| formula | space group | experiment | theory | remark | result |
|---|---|---|---|---|---|
| PdCu3Au4 | P4/mmm | - | r²SCAN | - | absorption cross section per particle volume (C_abs/V) for a small sphere immersed in water, 400 to 700 nm 26 μm²/μm³; absorption cross section per particle volume (C_abs/V) for a small sphere immersed in water, 700 to 1350 nm 3.2 μm²/μm³ |
| dimorphite (As4S3) | - | - | r2SCAN + SOC | - | valence-band spin-splitting energy 0.00 meV; valence-band spin-splitting coefficient α 0.00 eV Å; spin-splitting energy ΔE (CB) 0.00 meV; conduction band spin splitting parameter αc 0.00 eV Å |
| SnGe4O9 | C2 | - | r²SCAN | - | ⟨q_Bader⟩(Sn) 1.56 e; ⟨q_Bader⟩(Ge) 2.53 e; ⟨q_Bader⟩(O) -1.30 e |
| MoNiIr2 | Pmmn | - | r²SCAN | metallic, and in good metals electrons carry most of the heat | bulk-to-shear modulus ratio 2.36; longitudinal elastic wave velocity (vl) 5.54 km/s; shear-wave speed cs 2.88 km/s; Debye sound velocity vD 3.23 km/s; θD 403 K; minimum lattice thermal conductivity 1.1 W m-1 K-1 |
| PdF2-type CoF2 | - | CoF2 (P42/mnm): density = 4.46 g/cm³ (298 K); CoF2 (rutile, P42/mnm): shear modulus = 37.71 GPa (298 K, Hill average from single-crystal elastic constants, ultrasonic pulse), Poisson's ratio = 0.347 (298 K, Hill average from single-crystal elastic constants, ultrasonic pulse), bulk modulus = 110.41 GPa (298 K, adiabatic, Hill average from single-crystal elastic constants, ultrasonic pulse) | r2SCAN+U | - | modulus of rigidity 50.7 GPa; Young's modulus of elasticity 134 GPa; Poisson ratio (ν) 0.33; density ρ 4.99 g/cc; modulus of hydrostatic compression 128 GPa; Ranganathan–Ostoja-Starzewski anisotropy index 0.00 |
| PdAg3 | Pmmn | - | r²SCAN | - | imaginary part of the dielectric constant due to interband transitions at 0.5 eV 30; imaginary part of the dielectric constant due to interband transitions at 0.75 eV 8.0; imaginary part of the dielectric constant due to interband transitions at 1 eV 7.9; imaginary part of the dielectric constant due to interband transitions at 1.25 eV 4.5; imaginary part of the dielectric constant due to interband transitions at 1.5 eV 6.1; imaginary part of the dielectric constant due to interband transitions at 2 eV 8.8 |
| C18H17FN2O | P-1 | - | r2SCAN+rVV10 | - | valence-band hole effective mass at an angle of 4° to the reciprocal axis a* 7.0 m₀; hole effective mass mh* at 7° from the b* axis 28 m₀ |
| CaMo(BO3)2 | C2/c | - | r2SCAN+U | - | nearest-neighbour B–O distance 1.36 angstrom; nearest-neighbour Mo–O distance 2.00 angstrom; nearest-neighbour Ca–O distance 2.33 angstrom |
| NdSeS | P21/c | - | HSE06 | 4f levels left out | calculated band gap Eg 0.0 eV |
| Lu2Ti2O7 | C2/m | - | r²SCAN | - | electron effective mass m* 6.50 m₀ |
| Cs3(HSeO4)(SeO4) | P21/m | - | r²SCAN | - | effective mass of electrons at an angle of 22° to [101] 0.59 m₀; effective mass of electrons at an angle of 7° to [10−1] 0.63 m₀; me* along b 0.67 m₀ |
| KAgBe2F6 | C2/c | - | r2SCAN shifted to the HSE06 gap | - | direct optical absorption onset E_onset at 1 μm⁻¹ 5.98 eV; calculated offset of the absorption onset above the band gap 0.86 eV; direct optical absorption onset E_onset at 10 μm⁻¹ 8.36 eV; optical absorption coefficient for vertical transitions at a wavelength of 589 nm 0.00 per μm; theoretical maximum power conversion efficiency of a 0.5 μm thick solar cell from direct absorption 0.0 % |